First-principles data

1. vanadium dichloride (P-3m1): HSE06 hybrid DFT calculated Eg (monolayer) 4.37 eV
2. Al2CoMn2B2 (Cmmm): r2SCAN meta-GGA magnetic moment per atom 0.00 μ_B/atom
3. NaPTeO5(001) surface (P-1), O termination above Na: r2SCAN meta-GGA surface energy per unit area 0.52 J/m²
4. IGZO (P2/m), gallium monovacancy neighboring antisite zinc on the gallium sublattice, an ordered alloy: HSE06 hybrid DFT metastable (2−/3−) CTL above the VBM 1.72 eV, metastable (2−/3−) CTL below the CBM 1.26 eV
5. Zr3Lu4O12 (P1), oxygen monovacancy, site 1a at 0.57 0.12 0.46: DD-RSH-CAM (remark: further charges may be stable) (2+/1+) CTL above the VBM 4.67 eV, (2+/1+) CTL below the CBM 2.56 eV, (1+/0) CTL above the VBM 5.10 eV, (1+/0) CTL below the CBM 2.13 eV, (0/1−) CTL above the VBM 6.05 eV, (0/1−) CTL below the CBM 1.18 eV
6. Bi14O36Se5 (C2), oxygen monovacancy, site 4c at 0.23 0.22 0.31: r²SCAN with HSE06 band edges (remark: further charges may be stable) (2+/1+) CTL above the VBM 2.51 eV, (2+/1+) CTL below the CBM 1.35 eV, (1+/0) CTL above the VBM 2.79 eV, (1+/0) CTL below the CBM 1.07 eV
7. Au3SnSb2 (I4/mmm), (110) surface, ending in Au3SnSb2 over Au3SnSb2: r2SCAN meta-GGA outward displacement of the outermost Au atoms relative to the slab centre -0.01 angstrom, outward displacement of the outermost Sn atoms relative to the slab centre -0.09 angstrom, outward displacement of the outermost Sb atoms relative to the slab centre -0.07 angstrom
8. 4H-SiC (P63mc), Ti on Si's site next to interstitial F: r2SCAN meta-GGA (1+/1−) CTL above the VBM 0.80 eV
9. InCdAsS (R3m), arsenic monovacancy, in the growth that favours it most: r²SCAN+rVV10 with HSE06 band edges (remark: further charges may be stable) energy of defect formation with the Fermi level at the gap centre 1.77 eV
10. monoclinic hafnia (P2_1/c), tungsten-on-hafnium substitution neighboring a silicon-on-hafnium substitution: HSE06 hybrid DFT (0/1−) CTL above the VBM 4.72 eV, (0/1−) CTL below the CBM 0.97 eV, (1−/2−) CTL above the VBM 4.88 eV, (1−/2−) CTL below the CBM 0.81 eV
11. Al2SrGe2(10-10) surface (P-3m1), half a layer of Sr termination above AlGe: r2SCAN meta-GGA surface energy per unit area 0.88 J/m²
12. CuAl0.125Ga0.875S2 (I-42d), configurationally random alloy: r2SCAN meta-GGA mean atomic volume 18.6 Å^3/atom